Computed values

With rev-vdW-DF2, we obtain for Mo(CO)6 on clean Pd(111) (intact molecule, surface coverage 0.95 nm^-2) (remark: at best metastable, as a reacted form is lower in r2SCAN+rVV10) a minimum C-Pd distance between adsorbate C and surface Pd of 1.98 angstrom.